DFT results

A gold atom occupying a silver lattice site (AuAg) in Ba$_{3}$MgAg$_{2}$ [P4/mmm, No. 123] (1 in 8) was studied in r2SCAN, where its energy of substitution equals -1.06 eV. A zinc atom occupying an indium lattice site (ZnIn) (site 1 of 4) in In$_{4}$GaP$_{2}$Sb$_{3}$ [P1, No. 1] (1 in 16) was studied in LDA (remark: doubtful: it includes the strain energy of another functional's geometry), where its energy of substitution equals 0.24 eV. A hafnium atom occupying a zirconium lattice site (HfZr) (site 3 of 3) in ScZr$_{5}$N$_{6}$ [C2/m, No. 12] (1 in 15) was studied in r2SCAN (remark: doubtful: two programs disagree under PBEsol), where its energy of substitution equals 0.04 eV. Within N12, Co substituting for Fe in Ca2FeSbO6 [P21/c] (1 in 4) (remark: not the ground state; doubtful: it includes the strain energy of another functional's geometry) is found to have an energy of substitution of 0.71 eV.